Crystal, Space group, Case, Theory, Remark, Lowest Γ-point phonon frequency excluding acoustic modes (imaginary reported as negative) [cm⁻¹]
Mg2Pb3S3Se2, "Imm2, #44", -, MACE-MPA-0 (machine-learned potential), -, -119.6
LaPdZn2Si (lanthanum palladium zinc silicide), "Imm2, #44", -, PET-OMAD-S (machine-learned potential), doubtful: it relaxed to a cell whose proportions differ from the given one's by over 8%, 78.28
Cs3NbO4, I-42m, -, SevenNet-l3i5 (machine-learned potential), -, 15.29
BeMg3S2Te2, "R3m, #160", -, MACE-MPA-0 (machine-learned potential), -, 29.76
intermetallic TiCu4Cd, "F-43m, #216", -, PBEsol, -, 97.29
Pb5S2Se2Te, C2/m, -, PET-OMat-S (machine-learned potential), -, -54.41
Na2CuCl3 (sodium copper chloride), "I4/mmm, #139", -, MACE-MPA-0 (machine-learned potential), -, -76.72
TiPtSi (titanium platinum silicide), "P-62m, #189", -, PET-OMat-S (machine-learned potential), -, 67.93
C4H12Cl2CoN20, P4nc, -, PET-OMat-S (machine-learned potential), -, -67.03
intermetallic Ag7In, "Fm-3m, #225", -, PBEsol, -, 69.94
intermetallic Mg2CoZn3, "R-3m, #166", -, PBEsol, -, 92.57
Zr2S2SeTe, P21/m, -, PET-OMat-S (machine-learned potential), doubtful: it relaxed to a cell whose proportions differ from the given one's by over 8%, 34.22
Sc4AsSe3, "I4/mmm, #139", -, HSE06, -, 88.56
Ba2YNbO6, Fm-3m, "+2.4% biaxial strain in the (001) plane, other dimensions held", PBEsol, -, -88.64
Li4PbP2 (lithium lead phosphide), "R-3m, #166", -, MACE-MPA-0 (machine-learned potential), -, -49.82
Mn2N (manganese nitride), "P63/mmc, #194", -, PET-OMat-S (machine-learned potential), -, 167.7